First-principles data

## C16H4F10N4 [P-1]
r2SCAN+D3(BJ) results
maximum distance from H to its first-shell neighbors: 1.084 Å

## C5H7N3O3 [P2_1/c]
r2SCAN+D3(BJ) results
maximum distance from H to its first-shell neighbors: 1.090 Å

## C4H10Br2CuN10 [P-1], at 8 GPa
r2SCAN+D3(BJ) results
maximum distance from H to its first-shell neighbors: 1.085 Å
ΔV/V_0: -19.60 %

## H2MnO2 [C2/m], -2% biaxial strain in the (001) plane
rev-vdW-DF2 results
maximum distance from H to its first-shell neighbors: 0.980 Å
lattice strain perpendicular to the (001) planes: 1.535 %